{"compound": "orthorhombic TiWO5", "space_group": "Pmn21", "system": "fluorine dopant on an oxygen site (next to 1 Ti and 1 W), 10% F", "method": "optB88-vdW", "DOS within ~0.4 eV of E_F [states/eV per atom]": 0.228}
{"compound": "Sn3Ge2Si", "space_group": "P3m1", "system": "As substituting for Sn (next to 3 Ge and 1 Sn), 1 in 12", "method": "DFT-PBE", "DOS within ~0.4 eV of E_F [states/eV per atom]": 0.139}
{"compound": "Ta", "space_group": "Im-3m", "method": "rVV10", "DOS within ~0.4 eV of E_F [states/eV per atom]": 1.239}
{"compound": "tetragonal ZrHfN2", "space_group": "P4/mmm", "method": "DFT-r2SCAN", "DOS within ~0.4 eV of E_F [states/eV per atom]": 0.294}